DFT results

A neutral Al interstitial in hcp Al (space group P63/mmc) (48-atom cell, from the pure elements) was studied in DFT-r2SCAN (remark: doubtful: it includes the strain energy of another functional's geometry), where its formation enthalpy equals 2.8 eV. SiGe7 (space group P-43m) was studied in DFT-PBEsol, where its average volume per atom equals 23 Å^3/atom.